Compound  Case  Method  Remark  Single-atom removal energy, referenced to an isolated adatom on the surface [eV]
Cu_6 on the (101) surface of α-cristobalite SiO2 bearing 4.9 Cl atoms per nm²  minimum-energy configuration found, non-reacted with the surface  PBEsol  the same calculation in r2SCAN+rVV10 missed its lab check; the program warned about an electronic state  2.93
cluster of 4 Ta atoms on adsorbate-free Si(100) in the p(2×2) buckled-dimer reconstruction  minimum-energy configuration found, non-reacted with the surface  rev-vdW-DF2  the same calculation in r2SCAN+rVV10 missed its lab check; may include a change of the surface itself; an atom lies within the surface; rests on an intact structure that is metastable against reacting with the surface; the flat form isn't level  1.59